Q: What does r²SCAN give for intermetallic Y₃RhIr₂ (#123)?
A: The maximum ρλ over the transport axes is 23.9 ×10⁻¹⁶ Ω m² and the current spin polarization is 9 %.

Task: estimate the r²SCAN result for BaSrCe2O6 (P21/m).
Answer: formation energy -3.4 eV/atom

Q: What does r2SCAN+rVV10 give for C₁₃H₁₅BrF₄N₂ (#9)?
A: The mean Bader atomic volume of carbon is 8.1 Å³, the mean Bader atomic volume of hydrogen is 5.9 Å³, the mean Bader atomic volume of nitrogen is 9.4 Å³, the mean Bader atomic volume of bromine is 39.7 Å³ and the mean Bader atomic volume of fluorine is 15.7 Å³.

Task: estimate the r2SCAN+rVV10 result for Ba2IrS (P21/m).
Answer: Bader partial charge averaged over Ba sites 1.32 e, Bader partial charge averaged over Ir sites -1.20 e and Bader partial charge averaged over S sites -1.44 e

Q: What does r2SCAN+U give for rubidium iron oxide (Rb₂Fe₄O₇) (#162)?
A: The EFG tensor eigenvalue Vzz for Rb is -8.35 ×10²¹ V/m², the quadrupole asymmetry parameter for rubidium is 0.00, the Rb quadrupolar coupling magnitude is 27.0 MHz and the highest NQR transition frequency for Rb is 13.5 MHz.

Q: What does r2SCAN+rVV10 give for radium lead selenide (RaPbSe₂) (#25)?
A: The formation energy is -1.4 eV/atom.

Q: What does r²SCAN give for intermetallic ScCu₅ (#191)?
A: The spectral width of the hyperbolic regime is 0.00 eV and the interband ε2 averaged over 800–2500 nm is 40.

Task: estimate the r²SCAN result for Ga₂O₇RaSb₂ (#155).
Answer: me* 1.00 m₀